Computed values

According to r²SCAN+rVV10, a free-standing HfO₂ slab (parent phase: polar orthorhombic Pca21, orientation: (111), cation layers: 5) (polar direction c, surface excess of 4 O per 45 Å² on each side, as peroxo species) (remark: not checked against measurements; the relaxation didn't fully converge; without spin, though a triplet is lower in r2SCAN+rVV10) has a mean cation–anion bond length in cation layer 1 (numbered from the positively polarized face) of 2.124 Å, a mean cation–anion bond length in cation layer 2 (numbered from the positively polarized face) of 2.140 Å, a mean cation–anion bond length in cation layer 3 (numbered from the positively polarized face) of 2.130 Å, a mean cation–anion bond length in cation layer 4 (numbered from the positively polarized face) of 2.124 Å and a mean cation–anion bond length in cation layer 5 (numbered from the positively polarized face) of 2.126 Å.